Computed values

We ran HSE06+D3(BJ)//r2SCAN+rVV10 on a single Ni adatom on Si(111), with one H on each top Si atom (including any reaction with the surface) (remark: the same calculation in r2SCAN+rVV10 missed its lab check; an atom lies within the surface; it reacts with the surface, and a lower structure may well be missing) and found that its binding energy relative to the free atom (positive = bound) is 3.11 eV.